Compound  Space group  experiment  Theory  Result
LiIr  P63/mmc  -  r2SCAN meta-GGA  ρ 12.47 g/cc; decomposition energy ΔEd (compound minus competing phases) 26 meV atom⁻¹; energy of cohesion 4.61 eV per atom; DOS at the Fermi level 0.54 per eV per atom
Rb2TlBiF6  I4/m  -  r2SCAN meta-GGA  ρ 5.36 g/cc; decomposition energy ΔEd (compound minus competing phases) 53 meV atom⁻¹; energy of cohesion 3.70 eV per atom
hydrocyanic acid  Imm2  -  r2SCAN+D3  ρ 1.17 g/cc; decomposition energy ΔEd (compound minus competing phases) 501 meV atom⁻¹
Mg2OsH6  Fm-3m  -  r2SCAN+D3  ρ 5.66 g/cc; decomposition energy ΔEd (compound minus competing phases) -133 meV atom⁻¹
PdIBr  I41  -  r2SCAN+rVV10  ρ 5.84 g/cc; decomposition energy ΔEd (compound minus competing phases) 93 meV atom⁻¹; energy of cohesion 2.71 eV per atom
1T-zirconium disulfide  -  density = 3.87 g/cm³ (hexagonal), cohesive energy = 5.98 eV per atom (heats of formation)  r2SCAN meta-GGA  ρ 3.58 g/cc; decomposition energy ΔEd (compound minus competing phases) -62 meV atom⁻¹; energy of cohesion 5.66 eV per atom
Y2BeO4  Pnma  -  r2SCAN meta-GGA  ρ 4.58 g/cc; decomposition energy ΔEd (compound minus competing phases) 29 meV atom⁻¹; energy of cohesion 6.93 eV per atom
Rb2Ba2PI3  R-3m  -  r2SCAN+rVV10  ρ 4.10 g/cc; decomposition energy ΔEd (compound minus competing phases) 12 meV atom⁻¹; energy of cohesion 3.45 eV per atom
GaSi2N2  P-3m1  -  r2SCAN+rVV10  ρ 3.70 g/cc; decomposition energy ΔEd (compound minus competing phases) 315 meV atom⁻¹; energy of cohesion 5.08 eV per atom; DOS at the Fermi level 0.13 per eV per atom
half-Heusler lithium magnesium nitride  -  LiMgN (antifluorite type): density = 2.41 g/cm³  r2SCAN meta-GGA  ρ 2.47 g/cc; decomposition energy ΔEd (compound minus competing phases) -66 meV atom⁻¹; energy of cohesion 3.47 eV per atom
Ta2Si2CN4  P-6m2  -  r2SCAN+rVV10  ρ 7.92 g/cc; energy of cohesion 6.91 eV per atom
CsNbN2  I-42d  -  r2SCAN meta-GGA  ρ 4.97 g/cc; energy of cohesion 5.19 eV per atom